First-principles data

GGA-PBE gives the (11-20) hexagonal PbHCl surface [P63/mmc, No. 194] (7.8 Å film) an electron affinity χ of 3.40 eV.
PBE+D3(BJ) predicts that a two-dimensional structure of monoclinic MoSSe [Pm, No. 6] (1 layer) (remark: doubtful) has an electron affinity χ of 4.34 eV.
r²SCAN predicts that the (11-20) trigonal Al4PBi2Sb surface [P3m1, No. 156] (8.7 Å film) has an electron affinity χ of 3.71 eV.
Experimentally, LiNbO3 (R3c) has an electron affinity of 1.5 eV. GGA-PBEsol predicts that the (11-20) ferroelectric LiNbO3 surface (7.7 Å film) has an electron affinity χ of 4.28 eV.
rVV10 gives the (0001) surface of HfZr2S6 [P-3m1] (8.7 Å film) an electron affinity χ of 4.89 eV.
Measurements on the (110) surface of GaSb (F-43m) find an electron affinity of 4.06 eV (single crystal, (110) face, photoelectric threshold minus gap). rev-vdW-DF2 gives the (110) surface of zinc-blende GaSb [F-43m] (13.2 Å film) an electron affinity χ of 4.25 eV.
HSE03 gives the (010) monoclinic ordered GeS0.5Te0.5 surface [Cm, No. 8] (8.1 Å film) an electron affinity χ of 3.92 eV.
HSE06@PBE predicts that the (11-20) surface of NaTaN2 [R-3m] (6.2 Å film) has an electron affinity χ of 1.94 eV.